NbMo2Se4Te2 (space group Cm), two-dimensional crystal, number of layers: 1
functional: r²SCAN+D3(BJ)
workfunction: 5.24 eV

IrRh2In4, film, in (10-11) orientation,, film thickness ~8 Å, plane indexed on the ordered lattice, Ga replacing the outermost In atoms
functional: DFT-LDA
workfunction: 4.41 eV

Mg8Ag2In (010) (space group Imm2), t_film = 14.2 Å
functional: GGA-PBEsol
workfunction: 3.65 eV

CaPt2Ga2 (100) (space group P4/nmm), t_film = 6.1 Å
functional: GGA-PBEsol
workfunction: 3.94 eV

La4CSe3 (110) (space group P2/c), t_film = 10.7 Å
functional: GGA-PBEsol
workfunction: 2.57 eV

IrSn2 (311) (space group Fm-3m), t_film = 3.8 Å
functional: HSEsol
workfunction: 4.32 eV

Hf3BSe3 (010) (space group P21/m), t_film = 8.9 Å
functional: BEEF-vdW
workfunction: 4.95 eV

V2AlN (space group P63/mmc), (11-20) surface, 5.7 Å film
functional: GGA-PBEsol
workfunction: 3.87 eV

RuB (10-10) (space group P63/mmc), t_film = 4.9 Å
functional: HSE
workfunction: 5.28 eV

SrMg2AuGa (100) (space group I4mm), t_film = 4.4 Å
functional: r²SCAN
workfunction: 2.91 eV

TiTaNbMo6 (space group Fmm2), (110) surface, 8.6 Å film
functional: optB88-vdW
workfunction: 3.98 eV

rutile VO2 (100), t_film = 4.5 Å
functional: r²SCAN
workfunction: 5.75 eV
experimental value: VO2 (P21/c): work function = 4.81 eV

La2PtSe (space group R-3m), (10-10) surface, 12.0 Å film
functional: GGA-PBEsol
workfunction: 3.27 eV

Ti8Nb (110) (space group I4/mmm), t_film = 6.1 Å
functional: r²SCAN
workfunction: 4.04 eV

SnSi3CGe3 (010) (space group Amm2), t_film = 8.2 Å
functional: HSE
workfunction: 4.78 eV

CoSeS (space group P3m1), two-dimensional crystal, thickness of 2 layers
functional: r²SCAN
remark: doubtful
workfunction: 5.58 eV

TiPo (11-20) (space group P63/mmc), t_film = 3.7 Å
functional: DFT-LDA
remark: doubtful
workfunction: 3.78 eV

Ag4Cu (space group C2/c), (001) surface, 4.6 Å film
functional: DFT-LDA
remark: doubtful
workfunction: 4.97 eV

NbMoCo4 (10-10) (space group P-3m1), t_film = 4.0 Å
functional: HSE
remark: doubtful
workfunction: 3.81 eV

Pd2NiAu3Sn6 (110) (space group C2/m), t_film = 12.1 Å
functional: GGA-PBEsol
workfunction: 4.44 eV

IrPdGe2 (space group Pmn21), (100) surface, 5.4 Å film
functional: r²SCAN
workfunction: 4.71 eV

NbCoGe (110) (space group F-43m), t_film = 6.0 Å
functional: r²SCAN+rVV10
workfunction: 4.39 eV

InVCGe (space group R3m), two-dimensional crystal, thickness of 2 layers
functional: DFT-LDA
remark: doubtful
workfunction: 4.13 eV

MoRuIrO6 (11-20) (space group P3m1), t_film = 6.9 Å
functional: r²SCAN
remark: doubtful
workfunction: 4.92 eV